Formula  Symmetry  Case  Functional  Largest O 1s core-level shift between sites in HSE06 [eV]
Be24Ba8O31  P-6, no. 174  element: O  HSE06, with a core hole  0.98
Ga12Sc7Y9La3SbO48  R3, no. 146  element: O  HSE06, with a core hole  0.54
zinc antimonite  P42/mbc, no. 135  element: O  HSE06, with a core hole  0.82